DFT results

Task: estimate the ωB97X-D3(BJ) result for the reactant complex of the gas-phase silylation Co(tmeda)Cl2 + SiHCl3 → Co(SiCl3)(tmeda)Cl + HCl (quartet; tmeda: tetramethylethylenediamine).
Answer: Co-Cl distance (bond that the reaction breaks) 2.23 Å, Co-Cl Mayer bond order (bond that the reaction breaks) 0.79, H-Si distance (bond that the reaction breaks) 1.46 Å, H-Si Mayer bond order (bond that the reaction breaks) 0.95, Co-Si distance (bond that the reaction forms) 4.42 Å and Co-Si Mayer bond order (bond that the reaction forms) 0.00

Q: What does ωB97X-D3(BJ) give for the reactant complex of the gas-phase ligand exchange Co(tmeda)Cl2 + SiH2Cl2 → CoH(tmeda)Cl + SiHCl3 (quartet; tmeda: tetramethylethylenediamine)?
A: The Co-Cl distance (bond that the reaction breaks) is 2.24 Å, the Co-Cl Mayer bond order (bond that the reaction breaks) is 0.76, the Si-H distance (bond that the reaction breaks) is 1.47 Å, the Si-H Mayer bond order (bond that the reaction breaks) is 0.94, the Co-H distance (bond that the reaction forms) is 4.25 Å and the Co-H Mayer bond order (bond that the reaction forms) is 0.00.